Computed values

formula	space group	method	computed band gap [eV]
Na4ZnP2	R-3m	DD-RSH-CAM	2.02